Computed values

Compound & Space group & System & Functional & Remark & Result \\
\hline
In-doped wurtzite AlN with In on 8.33% of cation sites & - & (0001) film at 0% biaxial strain, one quasi-random Al44In4N48 cell & DFT-LDA & not checked against measurements & ε$_⊥$(0) relative to c at fixed strain 8.37; static dielectric constant parallel to c at constant strain, ε$_∥$^S 9.83 \\
gaseous CFClI2 & - & name: chlorofluorodiiodomethane & ωB97X-D3(BJ) & - & zero point energy (ZPE) 0.262 eV; lowest harmonic vibrational wavenumber 116 cm⁻¹; maximum harmonic vibrational wavenumber 1089 cm⁻¹ \\
polar orthorhombic (Pca21) HfO2 with Gd on 12.5% of the cation sites and Ta on 12.5% of the cation sites & - & stress-free, one quasi-random Hf24Gd4Ta4O64 cell, uniform polarization reversal with oxygen crossing the cation planes, through Pbcm & HSE06 on r2SCAN+rVV10 geometries & not checked against measurements & polarization switching barrier 167.8 meV per formula unit \\
cubic nickel monoaluminide (NiAl) & Pm-3m, #221 & in compression along [100], other stresses relaxed & r²SCAN & not checked against measurements; approximate; only a few wavevectors were tested & true stress at the onset of the first instability (soft phonon mode) 20.8 GPa; nominal compressive strain at the onset of instability 10.0 % \\
gas-phase dissociation iPr-fmd → (CH3)2CHNCHN + iPr & - & parent molecule: the neutral radical of the N,N'-diisopropylformamidinato ligand & PBE0-D3(BJ)//ωB97X-D3(BJ) & not checked against measurements & ΔE$_{diss}$(0 K) 3.14 eV \\
glassy HfO$_2$ & - & one H2 molecule & r2SCAN on r2SCAN+rVV10 geometries & not checked against measurements; a learned potential made the glass; for the intact gas, which may also react with the glass & solution energy at the most stable site (relative to the free gas, negative if bound, median of 5 cells) 0.34 eV \\
HfO$_2$:(Sc,F) in the polar Pca2₁ phase, 6.25% cation-site Sc and 3.12% anion-site F & - & stress-free, one quasi-random Hf30Sc2O62F2 cell, lowest unconstrained path found for polarization reversal in 32 formula units & r2SCAN+rVV10 & - & volume per cation site at the transition state 32.83 Å^3; calculated energy band gap (at the transition state) 4.86 eV \\
tetragonal titanium aluminide (TiAl) & P4/mmm, #123 & freestanding nanowire (growth direction [001], diameter 0.45 nm), indices of the four-atom cell, 4 atoms per repeat, as Al2Ti2 & r²SCAN & this method missed its lab check on elements' work functions; magnetic here, unlike the bulk, perhaps spuriously & workfunction ϕ 3.47 eV \\